* ullmannite (NiSbS), +2.4% biaxial strain in the (001) plane: GGA-PBEsol electronic density of states near the Fermi level (within about 0.4 eV) 0.458 states/eV per atom, E(ε) − E(0) 12.75 meV/atom, mean in-plane normal stress in the tension-positive convention 5.072 GPa